With DFT (r2SCAN), we obtain for O₇TiV₂(1 0 0) surface (Pa3̄) (O-terminated, with V beneath) an outer atoms move out from slab middle (O) of -0.18 Å. Calculations on the (010) surface of HfZrO4 (P21/c) (ending in 2 O over HfZr) with DFT (r2SCAN) yield an outer atoms move out from slab middle (O) of 0.03 Å.